monoclinic Y4Co4InGa [C2], FM ordering / LDA (remark: doubtful) / volume per atom: 18 Å3/atom
trigonal W2NbS5Te [P3m1] / SCAN+rVV10 / near-Fermi-level density of states (DOS, window half-width ≈ 0.2 eV): 0.309 states/eV per atom
AgHg2AlSe2S2 [P1] / B1WC / calculated lowest direct bandgap: 1.243 eV
Hf2TiO [Cc] / PBEsol / lowest Γ-point phonon frequency excluding acoustic modes (imaginary reported as negative): 78.47 1/cm
tetragonal Pd2AgCu3 [P4/mmm] / r2SCAN / calculated VBM–CBM gap: 0.0 eV
monoclinic RuO4 [C2/c] / HSE06+D3 / volume per atom: 16 Å3/atom
SrCoNi4 [P-6m2] / PET-OMat-S (machine-learned potential) / bulk modulus B_0: 108 GPa
Nb4WCr3N4 [Amm2], +1% uniaxial strain along [100] / MACE-MPA-0 (machine-learned potential) / volume per atom: 12 Å3/atom
rhombohedral YNiCuZn [R3m] / r2SCAN / calculated VBM–CBM gap: 0.0 eV
orthorhombic Cu2Ag6In [Immm] / r2SCAN / volume per atom: 17 Å3/atom
tetragonal Ru4Ni3 [I4/mmm] / PBEsol / near-Fermi-level density of states (DOS, window half-width ≈ 0.2 eV): 1.279 states/eV per atom
rhombohedral Cr2InC [R3m] / PBEsol / second-order elastic constant C13: 104.7 GPa / second-order elastic constant C33: 323.7 GPa / second-order elastic constant C44: 97.01 GPa / Hill-averaged Poisson ratio: 0.255 / longitudinal sound speed in the polycrystalline material: 6.379 km s⁻¹ / polycrystalline transverse sound velocity: 3.660 km s⁻¹
C10H10Cl4N2Pt [C2/m], at 3 GPa / HSE06+D3(BJ) (remark: without LO-TO splitting) / ω_max(Γ): 3300 1/cm
tetragonal TiOF [P41212] / HSE06 / max. atomic spin moment m_s: 0.749 μ_B
Cs2NaNF6 [Fm-3m] / DD-PBE0 / calculated VBM–CBM gap: 6.0 eV
tetragonal CaNi2Sb2 [I4/mmm] / SevenNet-0 (machine-learned potential) / lowest Γ-point phonon frequency excluding acoustic modes (imaginary reported as negative): -44.28 1/cm